KO3 (I4/mcm), (110) surface, ending in half a plane of K over O by r2SCAN meta-GGA -> surface energy 0.3 J/m2
(10-10) MnInO3 surface (P63/mmc), MnO2-terminated, with In2O2 beneath by r²SCAN+U -> surface energy 1.0 J/m2
(100) Ba3Ti2O7 surface (I4/mmm), Ba3Ti2O7-terminated, with Ba3Ti2O7 beneath by r2SCAN meta-GGA -> surface energy 1.1 J/m2
InWO4 (Cmmm), (331) surface, ending in O over InWO2 by r²SCAN+U -> surface energy 1.2 J/m2
brookite TiO2 (Pbca), (010) surface, ending in O over Ti by r2SCAN meta-GGA -> surface energy 1.2 J/m2; vs lab value: TiO2 (brookite, Pbca): mean surface energy 1 J/m² (calorimetry)
(110) ZrPtSn surface (F-43m), ZrPtSn-terminated, with ZrPtSn beneath by r2SCAN meta-GGA -> surface energy 1.9 J/m2
(010) Sr2GeSe2S2 surface (Ama2), terminated by a half-occupied layer of Sr, with S beneath by r²SCAN+rVV10 -> surface energy 0.7 J/m2
(100) LaAuO3 surface (Pbcm), LaO2-terminated, with O beneath by r2SCAN meta-GGA -> surface energy 0.8 J/m2
(001) stannite Cu2CdSnS4 surface (I-42m), terminated by a half-occupied layer of Cu, with 2 S beneath by r2SCAN meta-GGA -> surface energy 0.3 J/m2
(101) tetragonal SiS2 surface, terminated by a half-occupied layer of S, with S and Si beneath by r2SCAN meta-GGA -> surface energy 0.8 J/m2
CsCu2Sc3Te6 (C2/m), (010) surface, ending in CsCu2Sc3Te6 over CsCu2Sc3Te6 by r²SCAN+rVV10 -> surface energy 0.6 J/m2
(100) Mg4RhPd surface (P4/mmm), terminated by a half-occupied layer of Mg2Pd, with Mg2Rh beneath by r2SCAN meta-GGA -> surface energy 1.4 J/m2
CaMg3SiN4 (I41/a), (101) surface, ending in Mg over Mg (out of MgN), MgN, N (out of MgN) and CaMg by r2SCAN meta-GGA -> surface energy 1.7 J/m2
(021) RbMnCl3·2H2O surface (P-1), terminated by Cl0.5H (out of ClH), with a half-occupied layer of RbMnClH2O2, 0.5 Cl (out of ClH) and ClH beneath by r²SCAN+U -> surface energy 0.2 J/m2
BiN2F3 (P21/m), (001) surface, ending in N over N and 2 F by r²SCAN+rVV10 -> surface energy 0.1 J/m2
Ge2SiS4 (P21/c), (100) surface, ending in Ge over S by r²SCAN+rVV10 -> surface energy 0.2 J/m2
(11-2) SrCoF5 surface (C2/c), F-terminated, with F, F and Sr beneath by r²SCAN+U -> surface energy 0.4 J/m2
(010) Y6RuRh5 surface (Cmmm), Y2Rh2-terminated, with Y2RuRh beneath by r2SCAN meta-GGA -> surface energy 1.4 J/m2
YAlGe (Cmcm), (130) surface, ending in Ge over Y by r2SCAN meta-GGA -> surface energy 1.0 J/m2
(101) Ni2Pd5 surface (I4/mmm), Pd-terminated, with Ni beneath by r2SCAN meta-GGA -> surface energy 1.8 J/m2
CaIn2As2 (R-3m), (10-11) surface, ending in half a plane of Ca over As by r²SCAN+rVV10 -> surface energy 0.9 J/m2
Zn5SeS4 (I-4m2), (001) surface, ending in half a plane of Zn over S, Zn, S, Zn and Se by r2SCAN meta-GGA -> surface energy 0.8 J/m2
(001) C7H7KO6S surface (P-1), terminated by 2 O, with K beneath by r²SCAN+rVV10 -> surface energy 0.2 J/m2
(210) NbMnP surface (Pnma), P-terminated, with Nb beneath by r2SCAN meta-GGA -> surface energy 1.8 J/m2
(001) CsGaCl4 surface (Pnma), Cl-terminated, with Cl and CsCl2 beneath by r²SCAN+rVV10 -> surface energy 0.1 J/m2
(001) CoSi3P3 surface (P21), Si-terminated, with SiP beneath by r2SCAN meta-GGA -> surface energy 1.5 J/m2
(01-12) CuSbS3 surface (R-3), S-terminated, with Sb beneath by r²SCAN+rVV10 -> surface energy 0.4 J/m2
(11-20) TiTa3O6 surface (R-3), O-terminated, with O (out of TaO2), TaO (out of TaO2) and TaO beneath by r²SCAN+U -> surface energy 1.3 J/m2
(10-11) La5Si3O13 surface (P63/m), terminated by a half-occupied layer of O, with La, O, a half-occupied layer of O and LaSiO beneath by r2SCAN meta-GGA -> surface energy 0.7 J/m2
(102) Au2AgAl surface (P4/mmm), Au-terminated, with AgAl beneath by r2SCAN meta-GGA -> surface energy 0.9 J/m2
(40-1) TiGeTe6 surface (C2/m), Te-terminated, with a half-occupied layer of Te, Te, a half-occupied layer of Te and Te beneath by r²SCAN+rVV10 -> surface energy 0.2 J/m2
(11-20) Ge4Te3Se surface (R3m), terminated by a half-occupied layer of Te, with Ge beneath by r²SCAN+rVV10 -> surface energy 0.4 J/m2